Formula	Space group	System	Theory	Remark	Result
Hf4NbS10	C2/m	-	HSE12s	-	DOS near EF (about ±0.4 eV) 0.194 states/eV per atom
La2O	P4/mmm	neutral lanthanum vacancy (14-fold site), 24-atom cell	r2SCAN	-	DOS near EF (about ±0.4 eV) 0.877 states/eV per atom
Co3NiSi2	Pmn21	neutral Co-on-Si antisite (next to 7 Co and 3 Ni), 24-atom cell	SOGGA	-	DOS near EF (about ±0.4 eV) 0.880 states/eV per atom; electron spin polarization in an energy window around EF -32.79 %; total magnetic moment per cell 11.16 Bohr magnetons; max. atomic spin moment ms 1.864 Bohr magnetons
TaW2Mo	Fm-3m	neutral Mo vacancy, 32-atom cell	HSE06	-	DOS near EF (about ±0.4 eV) 0.478 states/eV per atom
Zr5TiN6	P-3m1	neutral native nitrogen interstitial, 36-atom cell	HSEsol	-	DOS near EF (about ±0.4 eV) 0.263 states/eV per atom
Hf4Zr3CN6	Cm	fluorine-for-nitrogen substitution (site 6 of 6), 1 in 18	PBEsol	-	DOS near EF (about ±0.4 eV) 0.302 states/eV per atom
Hf8PtAu15Al8	F-43m	-	r2SCAN-L	doubtful	DOS near EF (about ±0.4 eV) 0.272 states/eV per atom
Sc6InS4	P21/m	neutral scandium vacancy (3-fold site), 44-atom cell	BEEF-vdW	-	DOS near EF (about ±0.4 eV) 0.602 states/eV per atom
ZnSnCSe	I212121	arsenic-for-selenium substitution, 12.5% As	r2SCAN	-	DOS near EF (about ±0.4 eV) 0.165 states/eV per atom
Nb6PtAl	Pm-3	Sn substituting for Al, 1 in 4	HSE06	-	DOS near EF (about ±0.4 eV) 0.920 states/eV per atom
Zr6Sn2O	P4/mnc	Ti substituting for Zr (13-fold site), 1 in 24	HISS	-	DOS near EF (about ±0.4 eV) 0.469 states/eV per atom
Au2Ag3	I4/mmm	zinc-for-silver substitution (next to 4 Ag and 8 Au), 1 in 15	vdW-DF-cx	-	DOS near EF (about ±0.4 eV) 0.246 states/eV per atom
TiNbCo8Al2	P3m1	neutral cobalt antisite on the aluminum site (next to 3 Al, 12 Co and 1 Ti), 36-atom cell	r2SCAN	doubtful	DOS near EF (about ±0.4 eV) 0.994 states/eV per atom; electron spin polarization in an energy window around EF -42.31 %; total magnetic moment per cell 34.33 Bohr magnetons; max. atomic spin moment ms 1.857 Bohr magnetons
HfNbTi2C4	P-1	-	HSE12+SOC	-	DOS near EF (about ±0.4 eV) 0.160 states/eV per atom
Ti5Te4	I4/m	cobalt-for-titanium substitution (12-fold site), 20% Co	LDA	-	DOS near EF (about ±0.4 eV) 0.832 states/eV per atom; electron spin polarization in an energy window around EF -10.50 %; total magnetic moment per cell 0.719 Bohr magnetons; max. atomic spin moment ms 0.733 Bohr magnetons
Pt4Cu3Al3	P1	neutral platinum vacancy (next to 3 Al, 5 Cu and 3 Pt), 30-atom cell	LDA	-	DOS near EF (about ±0.4 eV) 0.383 states/eV per atom
Mg14CuAl	P-6m2	neutral native copper interstitial, 48-atom cell	LDA	doubtful	DOS near EF (about ±0.4 eV) 0.355 states/eV per atom
Nb2Mo3	R-3m	neutral niobium vacancy, 35-atom cell	HSE06	-	DOS near EF (about ±0.4 eV) 0.559 states/eV per atom
Ta2W3Mo4	P-3m1	Hf substituting for Mo (next to 1 Mo, 3 Ta and 4 W), 1 in 16	r2SCAN	-	DOS near EF (about ±0.4 eV) 0.424 states/eV per atom
BaNb7O9	P4/mmm	cadmium-for-niobium substitution (site 3 of 3), 14.3% Cd	r2SCAN+SOC	-	DOS near EF (about ±0.4 eV) 0.291 states/eV per atom
Sn5Ge7	P3	indium-for-tin substitution (next to 1 Ge and 3 Sn), 1 in 15	HSE12s	-	DOS near EF (about ±0.4 eV) 0.111 states/eV per atom
Zr4NiSn	P4/mcc	-	mBEEF	-	DOS near EF (about ±0.4 eV) 1.164 states/eV per atom
MnCo2Ni12	C2/m	-	vdW-DF2	-	DOS near EF (about ±0.4 eV) 1.545 states/eV per atom; electron spin polarization in an energy window around EF -50.88 %; max. atomic spin moment ms 3.059 Bohr magnetons; ΔE_mix vs. R-3m CoNi4 and R-3m MnNi4 -10.85 meV/atom
Y5IrZn4	P4/mmm	-	vdW-DF2	-	DOS near EF (about ±0.4 eV) 0.786 states/eV per atom
Ti2VAu	P42/mmc	neutral vanadium antisite on the titanium site, 32-atom cell	r2SCAN	-	DOS near EF (about ±0.4 eV) 0.988 states/eV per atom
ZrSe3	-	2D form	WC	-	DOS near EF (about ±0.4 eV) 0.074 states/eV per atom
Ca6NiSb2	P-62m	lead-for-antimony substitution, 1 in 12	SOGGA	-	DOS near EF (about ±0.4 eV) 0.626 states/eV per atom
LiCa2RuO6	P21/c	neutral Ca vacancy, 40-atom cell	PBEsol	-	DOS near EF (about ±0.4 eV) 0.460 states/eV per atom; electron spin polarization in an energy window around EF 3.35 %; total magnetic moment per cell 0.349 Bohr magnetons; max. atomic spin moment ms 0.061 Bohr magnetons
Sr2RuRhSi2	P-4m2	-	PBEsol	-	DOS near EF (about ±0.4 eV) 0.527 states/eV per atom; G_Hill 31.14 GPa; aggregate Young's modulus Y (VRH) 72.42 GPa; second-order elastic constant C11 161.8 GPa; second-order elastic constant C12 52.82 GPa; second-order elastic constant C13 21.34 GPa
Mg2Cd2S3Te	Cmmm	neutral S vacancy (next to 2 Cd and 4 Mg), 32-atom cell	HSE06	-	DOS near EF (about ±0.4 eV) 0.100 states/eV per atom
Y5RhAu4	P4/mmm	neutral yttrium vacancy (site 2 of 3), 40-atom cell	PBEsol	-	DOS near EF (about ±0.4 eV) 0.660 states/eV per atom
MnPdCu4	F-43m	rhenium-for-manganese substitution, 1 in 4	HSE06	-	DOS near EF (about ±0.4 eV) 0.323 states/eV per atom; electron spin polarization in an energy window around EF -7.61 %; total magnetic moment per cell 15.4 Bohr magnetons; max. atomic spin moment ms 4.505 Bohr magnetons